Calculated properties

- Mo2AlC MAX phase in No. 194: LDA N(E) within ~0.2 eV of E_F 0.479 states/eV per atom
- SrMoF6 in No. 148: r²SCAN (remark: doubtful: the run may have ended in a false, metastable or unconverged electronic or spin state) N(E) within ~0.2 eV of E_F 0.738 states/eV per atom
- indium bismuthide in No. 186: PBEsol+D3(BJ) N(E) within ~0.2 eV of E_F 0.053 states/eV per atom, energy difference ΔE with respect to the P4/nmm phase 169.0 meV atom⁻¹
- Fe2Ge in P63/mmc: HSE12 N(E) within ~0.2 eV of E_F 0.193 states/eV per atom, spin polarisation of the electronic states near the Fermi level 11.97 %, largest atomic spin magnetic moment 3.236 Bohr magnetons
- Si4GeC3 in No. 215, (001) in-plane biaxial strain of +1.6%, no out-of-plane cell relaxation: optB88-vdW N(E) within ~0.2 eV of E_F 0.097 states/eV per atom, elastic strain energy 7.140 meV atom⁻¹, average in-plane stress (σ_xx + σ_yy)/2 (tensile > 0) 5.407 GPa
- Cd2SnS2Te in No. 156: r²SCAN N(E) within ~0.2 eV of E_F 0.084 states/eV per atom
- Ti6AlSn in No. 123: r²SCAN N(E) within ~0.2 eV of E_F 1.075 states/eV per atom
- Li3In in Fm-3m, at 3 GPa: r2SCAN+D3(BJ) N(E) within ~0.2 eV of E_F 0.346 states/eV per atom, average Fermi velocity 9.434 10⁵ m/s
- Cs2NaCaF6 in No. 225, 6 GPa: r2SCAN+D3(BJ) N(E) within ~0.2 eV of E_F 1.777 states/eV per atom
- CSi2 in No. 119: r²SCAN N(E) within ~0.2 eV of E_F 0.109 states/eV per atom, Voigt–Reuss–Hill shear modulus 102.7 GPa, E_VRH 252.7 GPa, elastic constant C11 251.1 GPa, elastic constant C12 73.50 GPa, elastic constant C13 123.0 GPa
- Mo2PtB2 in No. 71: r²SCAN N(E) within ~0.2 eV of E_F 0.409 states/eV per atom, intraband plasma frequency ω_p (isotropic average) 4.132 eV, mean ρ_0 × λ over crystal directions 12.61 10⁻¹⁶ Ω m²
- TaMoRu3Rh3 in No. 187: OFR2 N(E) within ~0.2 eV of E_F 0.835 states/eV per atom
- Zr3Bi2 in No. 166: OFR2 N(E) within ~0.2 eV of E_F 0.789 states/eV per atom
- TiIr in Pnma: r²SCAN N(E) within ~0.2 eV of E_F 0.814 states/eV per atom
- LaRh2In2B in No. 123: vdW-DF-cx N(E) within ~0.2 eV of E_F 0.919 states/eV per atom
- Ga4AlN4As in No. 119: r2SCAN+SOC N(E) within ~0.2 eV of E_F 0.072 states/eV per atom
- SnGeSi in P-3m1, +3% biaxial strain in the (0001) plane: HSE06 N(E) within ~0.2 eV of E_F 0.025 states/eV per atom
- Ta3ZrN4 in No. 187, fixed Ta3NbN4 cell: SCAN N(E) within ~0.2 eV of E_F 0.251 states/eV per atom
- Ti3C2N in No. 164, +2.4% strain along [1-100], no Poisson relaxation: LDA N(E) within ~0.2 eV of E_F 0.246 states/eV per atom
- TaNi5 in No. 65: PBEsol N(E) within ~0.2 eV of E_F 0.806 states/eV per atom
- YTiPt4Al2 in No. 187: WC N(E) within ~0.2 eV of E_F 0.656 states/eV per atom
- AuCd-type NbPt: PBEsol+SOC N(E) within ~0.2 eV of E_F 0.862 states/eV per atom, average Fermi velocity 3.888 10⁵ m/s
- ZrAuCl6 in No. 2: r²SCAN N(E) within ~0.2 eV of E_F 0.565 states/eV per atom
- CoNi2In3 in P4/mmm: LDA N(E) within ~0.2 eV of E_F 0.619 states/eV per atom, spin polarisation of the electronic states near the Fermi level -6.24 %, largest atomic spin magnetic moment 0.520 Bohr magnetons